Simulation summary

Task: estimate the r2SCAN+rVV10 result for TiI4 adsorbed on bare Ge(100), with buckled dimers (p(2×2)) (coverage 0.78 per nm², intact) (remark: the gap nearly closes, so it's sensitive to the cell and method).
Answer: d_min(I_ads-Ge_surf) 2.79 Å, d_min(Ti_ads-Ge_surf) 2.53 Å and largest-magnitude change in I-Ti bond length on adsorption (signed) 0.259 Å